Q: What does DFT (PBEsol) give for CrFe3O6 (space group R3, #146) ((0001) biaxial strain, ε = +1%)?
A: The total magnetic moment per atom is 0.2 μB/atom.

Q: What does revTPSS give for Ba2FeO6Ta (space group P4/mmm, #123) (remark: not the ground state)?
A: The total magnetic moment per atom is 0.4 μB/atom.